Simulation summary

crystal & space group & system & method & remark & result \\
\hline
indium gallium zinc oxide (InGaZnO$_4$) & P2/m & Mg$_{\mathrm{Zn}}$–Zn$_{\mathrm{Ga}}$ complex, Ga and Zn ordered in rows, charge 0, spin 1/2, about C1 symmetry, nucleus: O with 1 Ga at 1.89 Å, 2 Zn at 1.99 Å and 1 Mg at 2.10 Å, 2.81 Å from the atom with the most spin & hybrid DFT (HSE06) & - & isotropic part of the ¹⁷O hyperfine tensor -4.17 MHz; anisotropic part b of the ¹⁷O hyperfine interaction (A∥ = a$_{iso}$ + 2b) -5.37 MHz; eQV_zz/h at the ¹⁷O nucleus 4.11 MHz; quadrupole asymmetry parameter 0.58; net spin within the atom's Voronoi cell 0.028 electrons; site-projected net spin of s character (PAW sphere) 0.001 electrons \\
alpha-quartz silicon(IV) oxide & P3$_2$21 & C$_{\mathrm{O}}$–P$_{\mathrm{Si}}$ complex, charge +1, spin 1, about C1 symmetry, nucleus: O with 1 P at 1.53 Å and 1 Si at 1.68 Å, 2.66 Å from the atom with the most spin & PBEsol on HSE06 geometries & - & isotropic part of the ¹⁷O hyperfine tensor -7.82 MHz; anisotropic part b of the ¹⁷O hyperfine interaction (A∥ = a$_{iso}$ + 2b) -4.57 MHz; eQV_zz/h at the ¹⁷O nucleus -6.75 MHz; net spin within the atom's Voronoi cell 0.063 electrons \\
monoclinic hafnium(IV) oxide & P2$_1$/c & Si$_{\mathrm{Hf}}$–Vac$_{\mathrm{O}}$ complex, charge -1, spin 1/2, on the O site with 3 Hf at a mean 2.08 Å, about C1 symmetry, nucleus: O with 3 Hf at 2.04 to 2.14 Å, 2.88 Å from the atom with the most spin & DD-PBE0 on HSE06 geometries & - & isotropic part of the ¹⁷O hyperfine tensor -15.7 MHz; anisotropic part b of the ¹⁷O hyperfine interaction (A∥ = a$_{iso}$ + 2b) -1.53 MHz; eQV_zz/h at the ¹⁷O nucleus -0.86 MHz; net spin within the atom's Voronoi cell 0.023 electrons \\
α-aluminum(III) oxide & R$\bar{3}$c & F$_{\mathrm{O}}$–H$_{\mathrm{i}}$ complex, charge -1, spin 1/2, about C1 symmetry, nucleus: O with 4 Al at 1.79 to 2.06 Å, 1.88 Å from the atom with the most spin & r²SCAN on HSE06 geometries & this charge is never the stable one; in a test radical the isotropic part was over 25% off the all-electron value & isotropic part of the ¹⁷O hyperfine tensor -196 MHz; anisotropic part b of the ¹⁷O hyperfine interaction (A∥ = a$_{iso}$ + 2b) -12.4 MHz \\
zinc monoxide (ZnO) & - & Sn$_{\mathrm{Zn}}$ center, charge +1, spin 1/2, about C3v symmetry, nucleus: O with 4 Zn at 1.95 to 1.97 Å, 4.99 Å from the atom with the most spin, mean of 3 alike & hybrid DFT (HSE06) & probably depends on the cell's size & isotropic part of the ¹⁷O hyperfine tensor -12.2 MHz; anisotropic part b of the ¹⁷O hyperfine interaction (A∥ = a$_{iso}$ + 2b) -0.54 MHz; eQV_zz/h at the ¹⁷O nucleus -0.20 MHz; quadrupole asymmetry parameter 0.20; net spin within the atom's Voronoi cell 0.006 electrons; site-projected net spin of s character (PAW sphere) 0.001 electrons \\